Calculated properties

PbCdPt (P4/nmm); DFT (PBE); wavenumber of the lowest-lying optical phonon at the Brillouin zone centre (negative if imaginary) 54.52 cm^-1
MoSi (P213); DFT (PBE); density of electronic states g(E) within roughly 0.2 eV on either side of the Fermi level 0.685 states/eV per atom
In3AlN4 (P-43m); DFT (r2SCAN) (remark: doubtful: it includes the strain energy of another functional's geometry); ΔH_mix relative to InN (F-43m) and AlN (F-43m) 36.05 meV atom⁻¹
anatase-type SnO2 (0 0 1) surface (I41/amd), film 10.4 angstroms in thickness; LAK (remark: doubtful: it includes the strain energy of another functional's geometry); surface energy σ 1.74 J/m2
TiCu (P-6m2), neutral Ti-on-Cu antisite, 36-atom cell; DFT (PBE); density of electronic states g(E) within roughly 0.4 eV on either side of the Fermi level 1.037 states/eV per atom
wurtzite InSb (11-20) surface, film 11.4 angstroms in thickness; DFT (PBE); conduction band minimum below the vacuum level 3.69 eV [experiment: InSb (zincblende, F-43m): electron affinity 4.6 eV (300 K)]
lonsdaleite Ge (10-11) surface, slab thickness 10.9 Å, H-passivated; DFT-LDA; calculated E_g (direct) 0.634 eV
PdYGe (1 1 0) surface (F-43m), film 11.4 angstroms in thickness; DFT (r2SCAN); work function Φ 3.49 eV
In2SSe2 (Cm), ultrathin sheet, 2-layer slab; HSE06@PBE (remark: doubtful); conduction band minimum below the vacuum level 5.35 eV
Sn3N4 (I41/amd), indium incorporated on the tin sublattice (4-fold site), substituted fraction x = 1/12; mBJ; net spin magnetization integrated over the cell 1 μB; highest spin moment of any atom 0.133 μB
ZnSiN2 (11-20) surface (R3m), film 9.2 angstroms in thickness; DFT (PBEsol); surface energy σ 1.22 J/m2
Cu2STe (P4mm), ultrathin sheet, 4-layer slab; PBE+D3(BJ); density of electronic states g(E) within roughly 0.2 eV on either side of the Fermi level 0.617 states/eV per atom